Computed values

Calculations on CsClI6 [R-3m] with PET-MAD-S 1.6 (machine-learned potential) yield a shear modulus (VRH average) of 3.52 GPa, an isotropic Young's modulus in the Voigt–Reuss–Hill (VRH) scheme of 9.35 GPa, a Voigt-Reuss-Hill Poisson ratio ν_VRH of 0.327, a longitudinal sound speed in the polycrystalline material of 1.821 km/s, a speed of sound (shear waves, polycrystal) of 0.923 km/s and a Debye temperature Θ_D from the average sound velocity of 85.55 K.
With MACE-MPA-0+D3(BJ) (machine-learned potential), we obtain for AlZn2SbSO5 [P1] a shear modulus (VRH average) of 58.56 GPa, an isotropic Young's modulus in the Voigt–Reuss–Hill (VRH) scheme of 153.5 GPa, a Voigt-Reuss-Hill Poisson ratio ν_VRH of 0.311, a longitudinal sound speed in the polycrystalline material of 6.259 km/s, a speed of sound (shear waves, polycrystal) of 3.278 km/s and a Debye temperature Θ_D from the average sound velocity of 477.7 K.
With GGA-PBEsol, we obtain for RbPtF6 [R-3m] a shear modulus (VRH average) of 6.43 GPa, an isotropic Young's modulus in the Voigt–Reuss–Hill (VRH) scheme of 16.95 GPa, a Voigt-Reuss-Hill Poisson ratio ν_VRH of 0.318, a longitudinal sound speed in the polycrystalline material of 2.206 km/s, a speed of sound (shear waves, polycrystal) of 1.140 km/s and a Debye temperature Θ_D from the average sound velocity of 149.1 K.
Calculations on Pt3Pd3Ag3AlIn2 [Cmm2] with PET-OMat-S (machine-learned potential) yield a shear modulus (VRH average) of 41.72 GPa, an isotropic Young's modulus in the Voigt–Reuss–Hill (VRH) scheme of 113.1 GPa, a Voigt-Reuss-Hill Poisson ratio ν_VRH of 0.356, a longitudinal sound speed in the polycrystalline material of 3.894 km/s, a speed of sound (shear waves, polycrystal) of 1.843 km/s and a Debye temperature Θ_D from the average sound velocity of 241.4 K.
Calculations on Ba2CaAu [P4/mmm] with PET-MAD-S 1.6 (machine-learned potential) yield a shear modulus (VRH average) of 12.36 GPa, an isotropic Young's modulus in the Voigt–Reuss–Hill (VRH) scheme of 30.73 GPa, an elastic modulus C11 of 42.93 GPa, an elastic modulus C12 of 7.01 GPa, an elastic modulus C13 of 11.93 GPa and an elastic modulus C33 of 32.38 GPa.
Calculations on Mn2GeSe4 [Cmmm] with MACE-MPA-0 (machine-learned potential) (remark: not the ground state) yield a shear modulus (VRH average) of 28.81 GPa, an isotropic Young's modulus in the Voigt–Reuss–Hill (VRH) scheme of 72.37 GPa, a Voigt-Reuss-Hill Poisson ratio ν_VRH of 0.256, a longitudinal sound speed in the polycrystalline material of 4.001 km/s, a speed of sound (shear waves, polycrystal) of 2.291 km/s and a Debye temperature Θ_D from the average sound velocity of 272.3 K.
With SevenNet-l3i5+D3(BJ) (machine-learned potential), we obtain for Na2LiAu3C6 [R32] a shear modulus (VRH average) of 16.53 GPa, an isotropic Young's modulus in the Voigt–Reuss–Hill (VRH) scheme of 43.66 GPa, a maximum phonon frequency at Γ (simulation cell) of 1970 cm-1, a mixing energy relative to LiAuC2 and NaAuC2 in the P-6m2 structure of -4.726 meV per atom and a Voigt-Reuss-Hill Poisson ratio ν_VRH of 0.321.
With HSE, we obtain for TiAu5 [P-62m] a shear modulus (VRH average) of 39.46 GPa, an isotropic Young's modulus in the Voigt–Reuss–Hill (VRH) scheme of 109.1 GPa, an elastic modulus C11 of 233.0 GPa, an elastic modulus C12 of 151.3 GPa, an elastic modulus C13 of 103.8 GPa and an elastic modulus C33 of 216.2 GPa.